When an O atom (neighbours Ga at 1.90 Å (which has 4 O), Ga at 1.90 Å (4 O), Zn at 2.09 Å (4 O), Zn at 2.20 Å (5 O); 2.72 Å from the defect) at an O vacancy (charge +2; the missing O was bonded to 1 Ga and 3 Zn; nearest metals Zn at 2.1 Å, Zn at 2.6 Å, Zn at 2.7 Å, Ga at 2.9 Å and In at 3.5 Å) in am-InGaZnO₄ is calculated with LAK with a full core hole on r2SCAN geometries (remark: such values missed their lab check; a learned potential made the glass), the O K-edge NEXAFS onset shift referenced to the same atom without the defect is -0.27 eV and the E_centroid(with defect) − E_centroid(without defect) for the same atom's O K-edge absorption is 0.08 eV.
We ran HSE06 on r2SCAN+rVV10 geometries on m-phase HfO₂ with P21/c symmetry (film constrained in plane to the (011) net of the polar phase, biaxially strained by -1%, in its own energetically favored orientation) (remark: not checked against measurements) and found that its calculated VBM–CBM gap is 5.96 eV.
When interstitial N (Nᵢ) in alpha-quartz SiO₂ (global-minimum configuration found for each charge state) is calculated with r2SCAN (remark: not checked against measurements), the relaxation volume at charge +1, Fermi level at the top of the valence band is 8.4 Å³, the charge-state +1 relaxation volume, Fermi level pinned to the conduction band edge is 23.4 Å³, the slope of defect formation energy vs. (001) biaxial tensile strain, charge state +1, Fermi level at VBM is -28 meV/%, the minimum ∂E_form/∂ε over orientations, uniaxial tension along [100] with lateral relaxation, charge state +1, Fermi level at E_v is -24 meV/% and the maximum strain derivative of the defect formation energy over orientations, uniaxial tension along [100], charge state +1, Fermi level at the VBM is 1 meV/%.
We ran r2SCAN+rVV10//rev-vdW-DF2 on splitting of CHCHC* into co-products CHC* and CH* on the (101̄5) face of ruthenium (remark: not checked against measurements) and found that its surface reaction energy ΔE, each adsorbate in its own cell is -0.46 eV.
When CHC(C)O adsorbed on the Mo (111) facet is calculated with optB88-vdW//rev-vdW-DF2 (remark: the same calculation in rev-vdW-DF2 missed its lab check), the formation energy (gas-phase references: CH₄, H₂O, H₂) is 2.32 eV.
When a B atom (bonded to 3 F, and to O of the surface) of intact adsorbed BF3 on amorphous Al₂O₃ with 7.2 OH groups/nm² (at a coverage of 0.90/nm²) is calculated with r2SCAN+rVV10 (remark: one small patch, and a learned potential made the glass; the surface is metastable, as it has a lower form; a bond of the surface opens), the shortest B–F bond length is 1.37 Å, the longest B–F bond length is 1.42 Å, the B–O bond length to the surface is 1.53 Å and the height above the topmost non-hydrogen atom of the adsorbate-free surface is -0.1 Å.
When the gas-phase dissociative ionization e⁻ + IrMe → Ir⁺ + CH3 + 2 e⁻ is calculated with r2SCAN-D4//ωB97X-D3(BJ) (remark: not checked against measurements; a ground state's spin is unsure), the thermochemical threshold at 0 K is 11.72 eV.